DFT results

According to vdW-DF3-opt2, HfNb₃S₆Te₂ (P3m1) has an enthalpy of formation of -1.08 eV per atom.
At the HSE06 hybrid DFT level, Na3AuO (Pm-3m) (+3% biaxial strain in the (001) plane, other dimensions held) shows a calculated electronic band gap of 1.76 eV.
At the SevenNet-0 (machine-learned potential) level, AgNaTe (P6₃/mmc) shows a C44 of 5.11 GPa, a ν_VRH of 0.371, an aggregate compressional wave velocity VP of 2.769 km s⁻¹, a speed of sound (shear waves, polycrystal) of 1.254 km s⁻¹ and a θD from the mean sound velocity of 139.4 K.
At the r2SCAN meta-GGA level, AgAlSeTe (I2₁2₁2₁) shows a static k value of 9.2.